{"compound": "TiPd₇ intermetallic", "space_group": "C2/m, No. 12", "system": "Ni substituting for Pd (Ni_Pd) (next to 12 Pd), 1 out of 28", "method": "MACE-MPA-0 (machine-learned potential)", "substitutional energy [eV]": 0.32}